First-principles data

formula & method & remark & E$_{ads}$ (vs. isolated atom, negative = bound) [eV] \\
\hline
single Cu adatom on the Al_0.75Ti_0.25 top layer of Al(111) & RPBE & the same calculation in r2SCAN+rVV10 missed its lab check on metal adatoms; the adatom is metastable, as it's lower once it enters or rearranges the surface; the added element's arrangement is assumed & -2.380 \\
lone Ti adatom on 3% biaxially compressed Mo(110) & DFT-PBEsol & the same calculation in r2SCAN+rVV10 missed its lab check on metal adatoms & -5.635 \\
a single W adatom on Cu(100) with Pt in a quarter of its top layer & RPBE & the same calculation in r2SCAN+rVV10 missed its lab check on metal adatoms; a lower site may have been missed; the adatom is metastable, as it's lower once it enters or rearranges the surface; functionals disagree on its spin; the added element's arrangement is assumed & -3.535 \\
Ni adatom on Ag(110) & DFT-PBEsol & the same calculation in r2SCAN+rVV10 missed its lab check on metal adatoms; the adatom is metastable, as it's lower once it enters or rearranges the surface & -3.894 \\